Calculated properties

Within r2SCAN meta-GGA, Ca3Pt7Al2 in C2/m is found to have a density of states within about 0.4 eV of the Fermi level of 0.409 states/eV per atom.

Cu at the Ru position (CuRu) (next to 1 Hf and 7 Sc) in intermetallic Sc₂HfRu₃ in No. 164 (1 in 18) was studied in r2SCAN meta-GGA, where its density of states within about 0.4 eV of the Fermi level equals 0.515 states/eV per atom.